| crystal | space group | case | method | remark | result |
|---|---|---|---|---|---|
| tetragonal germanium oxide | - | Ge-site Ru, charge 0, spin 1, about D2h symmetry, nucleus: Ru with 6 O at 1.95 Å, part of the defect and with the most spin | HSE | not checked against measurements | quadrupole coupling eQVzz/h of ¹⁰¹Ru 223 MHz; field-gradient asymmetry η 0.05 |
| monoclinic zirconium oxide | P21/c | Zr-site Ru, charge +1, spin 3/2, about C1 symmetry, nucleus: Ru with 6 O at 1.87 to 2.06 Å, part of the defect and with the most spin | r²SCAN on HSE06 geometries | not checked against measurements | quadrupole coupling eQVzz/h of ¹⁰¹Ru 55.6 MHz |
| alpha-aluminium oxide | - | Ru interstitial defect, charge +3, spin 1/2, about C1 symmetry, nucleus: Ru with 6 O at 1.93 to 2.07 Å and 1 Al at 2.26 Å, part of the defect and with the most spin | PBEsol on HSE06 geometries | not checked against measurements | quadrupole coupling eQVzz/h of ¹⁰¹Ru -179 MHz |